DFT results

With r2SCAN, we obtain for Ca2Pt3Sb (space group R-3m, rhombohedral) an absolute value of the nuclear quadrupole coupling constant of antimony of 142 MHz and a highest Sb NQR frequency of 42.6 MHz.
With r2SCAN, we obtain for ZrRhPdAl (space group F-43m, cubic) a ħω_p of 4.34 eV, a Fermi velocity vF (rms) of 4.21 ×10⁵ m/s and a ρ0λ product of 11.5 ×10⁻¹⁶ Ω m².
With r2SCAN+rVV10, we obtain for Cs4ZnS3 (space group P21/c, monoclinic) a Cs 5p orbital occupancy per atom of 6.0, a cesium 5p band centre (filled states only, valence band top at zero) of -8.13 eV, a Zn 3d orbital occupancy per atom of 10, a zinc 3d band centre (filled states only, valence band top at zero) of -5.70 eV, a S 3p orbital occupancy per atom of 5.4 and a sulfur 3p band centre (filled states only, valence band top at zero) of -0.76 eV.
Calculations on In2Se3 (space group C2/m, monoclinic) with r2SCAN+rVV10 yield an electron effective mass at 22° from [10−1] of 0.11 m_0, an effective electron mass in the b direction of 0.13 m_0 and an electron effective mass at 8° from [101] of 0.23 m_0. Experimentally, In2Se3 (phase not stated) has an electron mass of 0.24 m_e.
With r2SCAN, we obtain for SrCa2Ga6 (space group P6/mmm) a bare conduction-electron plasma energy Ep of 3.91 eV, a lowest principal unscreened plasma frequency of 3.29 eV, a lowest volume plasmon energy Ep of 12.29 eV, a solar absorptance at zero transmittance of 52 %, a light transmittance τv of a 10 nm layer of 35 % and a width of the energy range where the principal components of Re ε differ in sign of 0.00 eV.
Calculations on RbPuIrO6 (space group C2/m, monoclinic) with r2SCAN+U yield a magnetic moment of 0.09 μ_B/atom.
With r2SCAN, we obtain for ScPd2Sb (space group I4/mmm, tetragonal) a bare conduction-electron plasma energy Ep of 1.93 eV, a lowest principal unscreened plasma frequency of 1.85 eV, a lowest volume plasmon energy Ep of 12.32 eV, a solar absorptance at zero transmittance of 47 %, a light transmittance τv of a 10 nm layer of 24 % and a width of the energy range where the principal components of Re ε differ in sign of 0.00 eV.
With r2SCAN, we obtain for Ca4RuIn (space group C2/c, monoclinic) an interband ε2 at 3 eV of 7.2 and an interband ε2 at 5 eV of 3.3.